At the HSE06-D3(BJ)//r2SCAN+rVV10 level, the etch step *OH + *OH → *O + H2O(g) (H2O forming from OH and a neighbouring OH; once the site has reacted with 2 HF) on m-ZrO2(-111), clean surface (1.33 nm² cell) (remark: not checked against measurements; the initial surface may have a lower form) shows an E_rxn to the isolated products of 2.85 eV and a reaction energy to the adsorbed products, before desorption of 1.15 eV.
According to HSE06-D3(BJ)//r2SCAN+rVV10, the etch step (*C)3CH + F(g) → (*C)3C• + HF(g) (F• taking H) on diamond(111) fully terminated by H, one per top-layer C atom (0.88 nm² cell) (remark: not checked against measurements) has a reaction energy at infinite separation of both reactants and products of -1.49 eV, a final-state energy before desorption, relative to the separated reactants of -1.91 eV and an E_des(product) of 0.42 eV.
According to rev-vdW-DF2//r2SCAN+rVV10, the etch step (*Si)2SiBr2 → the surface without it + SiBr2(g) (SiBr2 leaving; once the site has reacted with 1 HBr) on H/Si(100)-(2×1) with H-Si-Si-H dimers (1.18 nm² cell) (remark: r2SCAN+rVV10 missed its lab check on desorption) has a reaction energy for infinitely separated products of 2.97 eV.
According to rev-vdW-DF2, the reaction Ta(N(CH3)2)2* → Ta(N(CH3)2)* + N(CH3)2* on Al-terminated Al3Ta(110) precovered with 17.2 Al per nm² (1.4 nm² cell) (remark: this method puts whole depositions too far uphill; the surface itself rearranges; an adsorbed state may be short-lived) has a surface reaction energy ΔE, each adsorbate in its own cell of -0.15 eV.
According to r2SCAN+rVV10//rev-vdW-DF2, RuCl(CO)3* → RuCl(CO)2* + CO* on Al/Ru-terminated RuAl(110) (remark: this method puts whole depositions too far uphill; the slab's lower magnetic state isn't used) has a surface reaction energy ΔE, each adsorbate in its own cell of 0.04 eV.
According to rev-vdW-DF2, the reaction Me-amd* → CH3CNCH3* + CH3N* on Al-terminated Ni2Al3(10-11) (Me-amd: N,N'-dimethylacetamidinate) (remark: not checked against measurements) has a surface reaction energy ΔE, each adsorbate in its own cell of -0.53 eV.
At the RPBE//r2SCAN+rVV10 level, the etch step *OH + *OH → *O + H2O(g) (H2O forming from OH and a neighbouring OH; once the site has reacted with 2 HBr) on bare IrO2(110) (1.20 nm² cell) (remark: not checked against measurements; its electronic state is in doubt; other bonds change too; the initial surface may have a lower form) shows an energy change of the step to separated products, at the best site found of 1.79 eV.
According to PBE0-D3(BJ) on r2SCAN+rVV10 geometries, the reaction Ta-O + H2S → Ta-SH + H-O of one molecule with one Ta-O bond in Ta2O5 glass (lowest found in a search over such bonds) (remark: the same calculation in r2SCAN+rVV10 missed its lab check on reaction energies; a learned potential made the glass; the search is unsure in glasses with a metal; the attacked bond doesn't fully break) has an energy change on reaction, starting from the free gas and the gas-free glass (negative when favoured) of -0.19 eV.
According to optB88-vdW//rev-vdW-DF2, surface dissociation of AlH2(dmap)* into AlH2* and dmap* on Al-terminated NiAl(100) (dmap: 1-dimethylamino-2-propoxide) (remark: this method puts whole depositions too far uphill) has a surface reaction energy ΔE, each adsorbate in its own cell of 0.34 eV.
According to PBE0-D3(BJ) on r2SCAN+rVV10 geometries, the reaction Hf-O + CH3OH → Hf-OCH3 + H-O of one molecule with one Hf-O bond in HfSiO4 glass (at one 2 Å bond picked for a low transition state, with the attacked Hf bonded to 6 O, and the leaving O to 1 Si and 1 Hf at an angle of 164° to the bond) (remark: the same calculation in r2SCAN+rVV10 missed its lab check on reaction energies; a learned potential made the glass; other bonds change too; the search is unsure in glasses with a metal) has an energy change on reaction, starting from the free gas and the gas-free glass (negative when favoured) of -0.96 eV.
According to r2SCAN+rVV10//rev-vdW-DF2, the reaction H2* + Br* → HBr* + H* on Si-terminated HfSi(210) (axes b < c < a) (remark: not checked against measurements) has a surface reaction energy ΔE, each adsorbate in its own cell of 1.43 eV.
At the RPBE//rev-vdW-DF2 level, the step SiCl2N(CH3)2* → N(CH3)2* + SiCl2* on the tetragonal polymorph of MoSi2, (110) facet, Mo/Si-terminated (remark: not checked against measurements) shows a surface reaction energy ΔE, each adsorbate in its own cell of 0.28 eV.
According to rev-vdW-DF2//r2SCAN+rVV10, the reaction Si(SiH3)4(g) + H* → Si(SiH3)3* + SiH4(g) (exchange with a surface group; the two bonds swap partners) at a surface Ge atom on H-passivated Ge(111) (1.25 nm² cell) (remark: not checked against measurements) has an E_rxn (separated products vs. separated reactants) of -0.57 eV.
At the rev-vdW-DF2 on r2SCAN+rVV10 geometries level, the reaction Mg-O + HF → Mg-F + H-O of one molecule with one Mg-O bond in amorphous CaMgSi2O6 (at one 2.14 Å bond picked as typical, with the attacked Mg bonded to 4 O, and the leaving O to 1 Si and 3 Mg at angles of 88°, 116° and 133° to the bond) (remark: the same calculation in r2SCAN+rVV10 missed its lab check on reaction energies; a learned potential made the glass; other bonds change too; the search is unsure in glasses with a metal; the molecule falls apart with no barrier) shows an energy change on reaction, starting from the free gas and the gas-free glass (negative when favoured) of -0.58 eV.
According to optB88-vdW//rev-vdW-DF2, Si3H8* + Cl* → SiH3SiH2SiH2* + HCl* over the Co/Si-terminated (100) face of CoSi at an initial Cl coverage of 8.5 nm⁻² (1.17 nm² cell) (remark: not checked against measurements; the surface itself rearranges; it may split as it lands; the layer rearranges into a higher form than its reference, and a lower one may exist) has a surface reaction energy ΔE, each adsorbate in its own cell of 0.42 eV.
According to RPBE//rev-vdW-DF2, Mo(NH2)(CO)4* decomposition to Mo(NH)(CO)4* + H* over Mo/N-terminated β-Mo2N(001) (remark: this method puts whole depositions too far uphill; a ligand is bound by another atom than usual) has a surface reaction energy ΔE, each adsorbate in its own cell of 0.58 eV.